## tetragonal LuMgPd2 (space group P4/mmm, no. 123)
r2SCAN results
density: 9.49 g/cm³
energy above competing phases: 33 meV/atom
cohesive energy: 4.36 eV/atom
states at Fermi level: 0.52 per eV per atom